Calculated properties

When a N(C)⁰ center in Ti₂CN (#123) (calculated in a cell of 32 atoms) is calculated with DFT-PBE, the mean radial shift ⟨Δr⟩ of the defect's first neighbours (negative if inward) is 0.015 Å and the largest displacement magnitude among host-lattice atoms is 0.033 Å.

When a neutral Ge-on-Si antisite (site 4 of 5) in GeSi5C6 (P3m1) (48-atom cell, from the pure elements) is calculated with PBE+D3 (remark: doubtful: it includes the strain energy of another functional's geometry), the E_f is 1.44 eV.

We ran DFT-PBE on the (001) surface plane of rock-salt ScN (#225) (13.6 Å thick film) and found that its average nearest-neighbor distance ⟨dNN⟩ is 2.216 Å, its distance between the top and bottom atomic planes of the slab is 11.20 Å and its shortest nearest-neighbor distance is 2.185 Å.

When an As(S) center in CuAl₂O₂S₂ (#74) (site fraction 1/8) is calculated with DFT-PBEsol, the electronic DOS in a window of about ±0.4 eV centered on the Fermi energy is 0.260 states/eV per atom.